ScCu<sub>2</sub>N<sub>2</sub>Cl in P-6m2, neutral Cl<sub>N</sub>, 24-atom host supercell, chemical potentials taken from the elemental phases
functional: PET-OMat-S (machine-learned potential)
formation energy: -2.00 eV